Computed values

## ZrGePbO6 (P2)
DFT (PBEsol) results
remark: doubtful
hole mass (harmonic mean over directions): 6.078 m_e

## GaSc4N5 (I4/m)
DFT (PBEsol) results
hole mass (harmonic mean over directions): 0.390 m_e
shear modulus (Hill average): 142.3 GPa
Young's modulus (Hill average): 348.7 GPa
elastic constant C11: 382.5 GPa
elastic constant C12: 132.0 GPa

## Ag3AsO3 (R3c), +1% biaxial strain in the (0001) plane
AM05 results
hole mass (harmonic mean over directions): 1.147 m_e

## lanthanum scandate (P3m1), at 4 GPa
AM05 results
remark: doubtful
hole mass (harmonic mean over directions): 2.041 m_e

## SrY2Si2 (P4mm)
TASK results
hole mass (harmonic mean over directions): 0.546 m_e

## K3Sb (P63/mmc)
vdW-DF2 results
remark: doubtful: the gap is so narrow that the bands may be inverted
hole mass (harmonic mean over directions): 1.363 m_e

## CdZn4S5 (I-4m2)
DFT-LDA results
hole mass (harmonic mean over directions): 0.343 m_e

## Cu4In3AlO8 (P2/m)
WC results
remark: doubtful
hole mass (harmonic mean over directions): 1.506 m_e

## titanium dioxide (P3_121), -0.5% uniaxial strain along [11-20]
GFN1-xTB (tight binding) results
hole mass (harmonic mean over directions): 2.620 m_e
energy relative to the unstrained cell: 0.064 meV/atom
uniaxial stress, positive in tension: -0.241 GPa
observed: unstrained TiO2 (anatase, I41/amd): hole mass 0.8 m_e

## Cs2LiGaCl6 (P4/mmm)
DFT (PBEsol) results
hole mass (harmonic mean over directions): 1.515 m_e

## ScPb2SbO6 (P4/mmm), +3.6% biaxial strain in the (100) plane
r2SCAN+rVV10 results
hole mass (harmonic mean over directions): 0.599 m_e
energy relative to the unstrained cell: 30.37 meV/atom
mean in-plane stress, positive in tension: 9.639 GPa

## Sn2SiGeO8 (Cmmm), at 8 GPa
DFT-LDA results
hole mass (harmonic mean over directions): 1.349 m_e